Calculated properties

We ran r2SCAN on the Zr<sub>4</sub>PtSi (101) surface (#124) (t<sub>film</sub> = 8.3 Å) and found that its average distance from each atom to its closest neighbor is 2.731 Å, its film thickness (nucleus to nucleus) is 6.746 Å and its shortest interatomic distance is 2.605 Å.
We ran optB86b-vdW on Pt at a substitutional site in bcc Cr (substituted fraction x = 1/32) (remark: doubtful: the run may have ended in a false, metastable or unconverged electronic or spin state) and found that its near-Fermi-level density of states (DOS, window half-width ≈ 0.4 eV) is 0.893 states/eV per atom, its M<sub>tot</sub> per cell is 0.001 μB and its largest local magnetic moment (spin contribution) is 0.000 μB.
We ran r2SCAN+D3(BJ)-ATM on the TiAl (10-11) surface (#166) (t<sub>film</sub> = 10.0 Å) and found that its work function is 4.21 eV.
We ran PBEsol on a Ni atom occupying a Si lattice site (next to 3 Fe) in Zr<sub>3</sub>FeSi<sub>3</sub> (#12) (substituted fraction x = 1/18) and found that its near-Fermi-level density of states (DOS, window half-width ≈ 0.4 eV) is 0.603 states/eV per atom, its spin polarization P close to the Fermi level is -2.43 %, its M<sub>tot</sub> per cell is 1.18 μB and its largest local magnetic moment (spin contribution) is 0.663 μB.
When the InTaO<sub>4</sub> (100) surface (#65) (t<sub>film</sub> = 10.1 Å) is calculated with PBEsol, the VBM depth below vacuum is 6.48 eV.
We ran PBEsol on CuAuAg<sub>7</sub> (#149) and found that its cell volume per atom is 16.1 Å³/atom.
We ran r2SCAN+SOC on Ta<sub>2</sub>Pt<sub>2</sub>AlIn (#115) and found that its conduction-band effective mass is 0.26 m0.
When the (110) surface of Sr2MgSb2 (Cmc21) (9.2 Å film) is calculated with PBEsol, the VBM depth below vacuum is 3.12 eV.
We ran EV93 on a sheet of Ga6Se5S (remark: doubtful) and found that its VBM depth below vacuum is 5.57 eV.
When Ti<sub>4</sub>TaCo<sub>5</sub> (#123) is calculated with PET-OMat-S (machine-learned potential) (remark: without LO-TO splitting), the ω<sub>max</sub>(Γ) is 303 1/cm.
We ran PBEsol on the CeSI (001) surface (#61) (t<sub>film</sub> = 11.1 Å) and found that its work function is 4.54 eV.
When a neutral Mo vacancy (next to 3 Al, 10 Mo and 1 Ti) in TiMo6Al (C2/m) (24-atom cell, from the pure elements) is calculated with r2SCAN, the E<sub>f</sub> is 3.06 eV.
We ran rev-vdW-DF2 on neutral antisite Ir on the Ge sublattice (5-fold site) in Ir<sub>5</sub>Ge<sub>7</sub> (#107) (36-atom supercell, Ge-rich conditions) (remark: doubtful: it includes the strain energy of another functional's geometry) and found that its E<sub>f</sub> is 3.48 eV.
When the IrZn<sub>8</sub> (100) surface (#139) (t<sub>film</sub> = 8.1 Å) is calculated with HISS, the work function is 3.85 eV.
We ran HSE06 on Nb<sub>2</sub>WReSe<sub>8</sub> (#25) and found that its near-Fermi-level density of states (DOS, window half-width ≈ 0.4 eV) is 0.239 states/eV per atom, its spin polarization P close to the Fermi level is -42.06 % and its largest local magnetic moment (spin contribution) is 0.558 μB.
When the BaIrGe (001) surface (#198) (t<sub>film</sub> = 6.7 Å) is calculated with r2SCAN, the near-Fermi-level density of states (DOS, window half-width ≈ 0.2 eV) is 0.417 states/eV per atom.
We ran WC on a Zn atom occupying an In lattice site in Mg<sub>3</sub>RhIn<sub>3</sub> (#194) (substituted fraction x = 1/12) (remark: doubtful: it includes the strain energy of another functional's geometry) and found that its ΔE<sub>sub</sub> is 0.35 eV.
We ran PBEsol+D3 on K<sub>6</sub>ZnCdH<sub>10</sub> (#121) and found that its conduction-band effective mass is 0.54 m0.
When a Nb atom occupying a U lattice site in U<sub>3</sub>As<sub>4</sub> (#220) (substituted fraction x = 1/12) is calculated with PBEsol, the near-Fermi-level density of states (DOS, window half-width ≈ 0.4 eV) is 1.976 states/eV per atom, the spin polarization P close to the Fermi level is 70.37 %, the M<sub>tot</sub> per cell is 21.44 μB and the largest local magnetic moment (spin contribution) is 1.761 μB.
When ScAg2ZnF7 (Imm2) is calculated with LDA+U, the calculated largest gap near E<sub>F</sub> is 1.718 eV and the calculated HOMO-LUMO gap is 1.718 eV.
We ran r2SCAN+SOC on a neutral vacancy on the Sn sublattice (site 1 of 5) in AuCu<sub>5</sub>Sn<sub>5</sub>Bi (#1) (24-site supercell) and found that its near-Fermi-level density of states (DOS, window half-width ≈ 0.4 eV) is 0.362 states/eV per atom.
We ran r2SCAN on a (110)-oriented film of NbPt<sub>4</sub>Pd<sub>2</sub> (~11 Å thick, indexed on the ordered crystal's axes) and found that its near-Fermi-level density of states (DOS, window half-width ≈ 0.2 eV) is 0.658 states/eV per atom.
We ran r2SCAN+rVV10 on the Ti<sub>3</sub>MoC<sub>4</sub> (11-20) surface (#166) (t<sub>film</sub> = 6.1 Å) and found that its work function is 3.84 eV.
When an Ag atom occupying a Zn lattice site (site 2 of 3) in Zn<sub>2</sub>SiO<sub>4</sub>-V (substituted fraction x = 1/8) is calculated with r2SCAN+rVV10, the M<sub>tot</sub> per cell is 1 μB and the largest local magnetic moment (spin contribution) is 0.468 μB.